r2SCAN+U and HSE06 gives MnH2CPO6 (space group C2/m) a maximum polar-mode LO frequency ωLO of 3262 1/cm.